Ge(100)-(2×1), with one Cl on each dimer atom, band of the Ge-Cl stretch of Cl bonded to Ge (mixed with the motion of the slab's own bonds; 8 modes per cell), 1.3 nm² cell / r2SCAN+rVV10 / minimum harmonic wavenumber among the band's modes 399 cm⁻¹ / maximum harmonic wavenumber among the band's modes 437 cm⁻¹ / harmonic frequency (E ⊥ surface) 437 cm⁻¹ / harmonic frequency ω as probed by a surface-parallel IR field 408 cm⁻¹
Si(100)-(2×1) with 0.5 ML NH2 and 0.5 ML H (one of each on every dimer, NH2 all on one side of the row), band of the wag of NH2 bonded to Si (mixed with the Si-N stretch of NH2 bonded to Si; 2 modes per cell) at the reacting site after the step N-H* + HfCl4 → N-HfCl3* + HCl, 1.2 nm² cell / r2SCAN+rVV10 (remark: the product may have lower forms) / minimum harmonic wavenumber among the band's modes 478 cm⁻¹ / maximum harmonic wavenumber among the band's modes 507 cm⁻¹ / harmonic frequency (E ⊥ surface) 505 cm⁻¹ / harmonic frequency ω as probed by a surface-parallel IR field 478 cm⁻¹
α-quartz SiO2(10-10) with 7.6 vicinal silanols per nm², band of the bend of OH bonded to Si (mixed with the motion of the slab's own bonds; 10 modes per cell), 1.3 nm² cell / r2SCAN+rVV10 (remark: such values missed their lab check in r2SCAN+rVV10) / minimum harmonic wavenumber among the band's modes 1003 cm⁻¹ / maximum harmonic wavenumber among the band's modes 1055 cm⁻¹
β-Si3N4(0001) with 6.0 NH2 and 6.0 NH per nm², band of the symmetric N-H stretch of weakly hydrogen-bonded NH2 bonded to Si (the higher in wavenumber of 2 such; 3 modes per cell) at the reacting site after the step N-H* + MoCl5 → N-MoCl4* + HCl, 1.5 nm² cell / r2SCAN+rVV10 (remark: such values missed their lab check in r2SCAN+rVV10; the product may have lower forms) / minimum harmonic wavenumber among the band's modes 3505 cm⁻¹ / maximum harmonic wavenumber among the band's modes 3535 cm⁻¹
hydroxylated α-Al2O3(0001), with 15.3 bridging OH per nm², band of the torsion of CH3 bonded to Si (3 modes per cell) at the reacting site after the step O-H* + SiMe2(NMe2)2 → O-SiMe2(NMe2)* + HNMe2, 1.4 nm² cell / r2SCAN+rVV10 (remark: such values missed their lab check in r2SCAN+rVV10; the product may have lower forms; less sure, as it couples to atoms that were held) / minimum harmonic wavenumber among the band's modes 335 cm⁻¹ / maximum harmonic wavenumber among the band's modes 362 cm⁻¹